Computed values

Crystal & Space group & Case & Functional & Result \\
\hline
Ti2AgAl3 & Cmmm & (010) surface, 12.4 Å film & r²SCAN+SOC & work function 4.18 eV \\
Sc3RhGaAl2Sn2 & - & (010) thin film, ~12 Å slab cut parallel to the {10-10} planes of the hexagonal parent structure & PBEsol & lattice constant a 4.110 Å; lattice constant b 6.954 Å; mean distance to the nearest neighbour 2.664 Å; height between the outermost atoms 10.35 Å \\